Calculated properties

hydroxylated α-cristobalite SiO₂(101) (single silanols, 4.9 OH/nm²), band of the bend of OH bonded to Si (mixed with the Si-O stretch of OH bonded to Si; one mode per cell) at the reacting site before the step O-MoCl4* + N2H4 → O-MoCl3(NHNH2)* + HCl (earlier: MoCl5 binds at O-H and loses Cl as HCl), 1.6 nm² cell
functional: PBEsol
remark: not checked against measurements
infrared intensity (per cell, field normal to the surface): 3.2 km/mol